An In atom (bonded to 6 O; 3.72 Å from the defect) at an O vacancy with one H 3.6 Å away (charge -1; as H on metal; the missing O was bonded to 2 In, 1 Ga and 1 Zn; the metals nearest to the vacant site are Zn at 1.8 Å, In at 1.8 Å, Zn at 2.5 Å, In at 2.7 Å and In at 3.5 Å) in a-InGaZnO (In:Ga:Zn = 4:1:1) was studied in r²SCAN (remark: not checked against measurements; a learned potential made the glass; it may ionize in a larger cell; metals trap two of the electrons, and in HSE06 such forms are almost never as stable as charge +1; without the cell's charged background, about 0.2 eV higher per unit of positive charge; with the core hole its sign may differ), where its initial-state In 1s core-level shift (CLS) from the mean In binding energy in the defect-free film equals -0.16 eV and its In 1s binding energy shift without final-state effects, relative to the same atom in the absence of the defect equals 0.07 eV.
gaseous AlMe3(C2H4) (name: (ethylene)trimethylaluminium) was studied in binary-encounter-Bethe (BEB) theory on Hartree-Fock orbitals with an ωB97M-V threshold (remark: this method missed its lab check), where its maximum total electron ionization cross section σ$_{max}$ equals 17.7 Å².